Simulation summary

crystal	system	method	lowest spin population on an individual fluorine atom from Hirshfeld analysis	maximum Hirshfeld Nα − Nβ on one F atom
gaseous Nb(iPr)F4⁻	doublet, anion of: tetrafluoro(isopropyl)niobium	ωB97X-D3(BJ)	0.01	0.06